Simulation summary

crystal & space group & system & functional & result \\
\hline
I$_3$Ru & Pmmn & - & HSE & computed smallest direct band-gap energy E$_g$,dir 1.05 eV; computed band gap including spin-orbit coupling 0.98 eV \\
Zn(OH)$_2$·H$_2$O & P31c & - & r²SCAN & hydrostatic piezoelectric charge coefficient 8.4 pC/N; minimum principal piezoelectric strain coefficient for a field along the polar axis -0.9 pC/N; maximum shear piezoelectric coefficient 8.1 pC/N; maximum thickness-shear electromechanical coupling coefficient k² 1.7 % \\
N$_2$OsTc$_3$ & P-6m2 & - & r²SCAN & net spin moment 0.00 μ_B/atom \\
HgGe2O5 & C2/c & (100) surface & r²SCAN & surface energy γ 0.48 J/m2 \\
Os$_7$RhSi$_8$ & R3 & - & r²SCAN & computed electronic band gap 0.00 eV \\
ordered Ge$_{0.75}$Si$_{0.25}$O$_2$ & P2$_1$/c & bands: hse06, direction: fastest, kelvin: 300, field: 300, length: 50 & ensemble Monte Carlo (on r2SCAN's valleys corrected by HSE06) & peak electron drift velocity 2.70 10⁷ cm/s; field required for 90% of maximum electron velocity 450 kV/cm; electron drift velocity at 300 kV/cm 2.08 10⁷ cm/s; average energy per electron in an electric field of 300 kV/cm 0.107 eV; average electron velocity over the first 50 nm at 300 kV/cm 2.02 10⁷ cm/s; μ$_e$ along the field (Monte Carlo) 410 cm² V⁻¹ s⁻¹ \\
tetragonal OSZr & - & - & HSE & smallest HSE06 direct gap between the first and second conduction bands near the band edge (up to 5 eV) 0.94 eV; average effective mass of the heavier carrier (HSE06) 0.60 m_e \\
Na4Ca(CN2)3 & Im-3m & - & r²SCAN & average volume per atom 13.3 Å³ per atom \\